At the TASK level, MoO3 (space group P-421m) shows a median energy of the optical transitions of 5.358 eV. At the r2SCAN level, ZnTe (space group P4$_{2}$/mnm) (under +3% shear between [110] and [001]) shows a median energy of the optical transitions of 4.723 eV, an energy relative to the unstrained cell of 1.575 meV/atom and a shear stress of 0.581 GPa. According to r2SCAN, K$_{2}$HfHF$_{5}$ (space group Amm2) has a median energy of the optical transitions of 12.20 eV. According to r2SCAN+rVV10, HfS$_{2}$ (space group P6$_{3}$/mmc) has a median energy of the optical transitions of 5.533 eV. According to r2SCAN, KMoOsO6 (space group P312) (on the lattice of KCrOsO6) has a median energy of the optical transitions of 4.721 eV. According to HSE06+BSE, Al$_{4}$GeO$_{4}$ (space group Cmc2$_{1}$) has a median energy of the optical transitions of 6.501 eV. According to HSE06+BSE, RbAgC$_{2}$ (space group P4$_{2}$/mmc) has a median energy of the optical transitions of 5.088 eV. According to PBEsol, Ca$_{2}$Si$_{3}$O$_{8}$ (space group C2/m) (biaxial ε$_{∥}$ = -1%, (001) plane) has a median energy of the optical transitions of 11.90 eV, an energy relative to the unstrained cell of 1.794 meV/atom and a mean in-plane stress, positive in tension of -2.498 GPa. At the rev-vdW-DF2 level, HgBrI (space group Cmc2$_{1}$) (P = 4 GPa) shows a median energy of the optical transitions of 3.949 eV. At the PBEsol level, double perovskite Sr2AlTaO6 (space group Fm-3m) shows a median energy of the optical transitions of 8.670 eV. According to BEEF-vdW, Cu$_{2}$BiSbS$_{2}$Cl$_{4}$ (space group Amm2) has a median energy of the optical transitions of 4.345 eV. According to PBEsol, La$_{2}$Hf$_{2}$O$_{5}$Se$_{2}$ (space group I4/mmm) has a median energy of the optical transitions of 6.302 eV.